First-principles data

BaSr2Sc4O9 in R-3m, No. 166 by TM (remark: doubtful: the cell and its end members may not have kept one structure) -> energy of mixing from Ba3Sc4O9 and Sr3Sc4O9 in the R-3m structure -6.891 meV/atom